Calculated properties

Compound  System  Functional  Remark  Dissociation energy at 0 K [eV]
the gas-phase dissociation TaOCl⁻ → TaO⁻ + Cl  -  ωB97M-V//ωB97X-D3(BJ)  not checked against measurements  5.41
reaction GaF(NH2)⁺(g) → Ga(NH2)(g) + F⁺(g)  -  ωB97M-V//ωB97X-D3(BJ)  not checked against measurements  13.01
SiCl2Br⁻ + Br dissociation channel of isolated SiCl2Br2⁻  -  ωB97M-V//ωB97X-D3(BJ)  not checked against measurements  1.83
gas-phase dissociation SiMe(NH2)2⁺ → Si(NH2)2 + CH3⁺  -  ωB97M-V//ωB97X-D3(BJ)  not checked against measurements  5.97
gas-phase dissociation HfCl(OMe)3⁺ → Hf(OMe)3⁺ + Cl  -  ωB97M-V//ωB97X-D3(BJ)  not checked against measurements  1.81
the gas-phase dissociation SbPhCl2⁻ → SbPhCl⁻ + Cl  -  ωB97M-V//ωB97X-D3(BJ)  not checked against measurements  3.41
gas-phase dissociation InCl2(NC4H8)⁺ → InCl2 + NC4H8⁺ (rearranged)  ligand: pyrrolidino  ωB97M-V//ωB97X-D3(BJ)  not checked against measurements; the ion is at best metastable  -0.21
gas-phase dissociation Ni(CO)2(thf)⁺ → Ni(CO)2⁺ + THF  thf: tetrahydrofuran  ωB97M-V//ωB97X-D3(BJ)  not checked against measurements; the double hybrid and the other functionals disagree  1.80